crystal, symmetry, case, method, result
tetragonal ordered AlP₀.₄As₀.₆, "I4̄m2, tetragonal", at 6 gigapascals, DFT (PBEsol), "lowest ω_opt(Γ) (< 0 if imaginary) 69.58 cm⁻¹; relative permittivity εr (electronic contribution, averaged over directions) 8.814; mean long-wavelength refractive index 2.969"
orthorhombic In3 Ni3 Rh3 Sc1 Y2, "Imm2, orthorhombic", "biaxially strained by +1% in the (010) plane, cell otherwise fixed", PET-OMAD-S (machine-learned potential), lowest ω_opt(Γ) (< 0 if imaginary) 56.11 cm⁻¹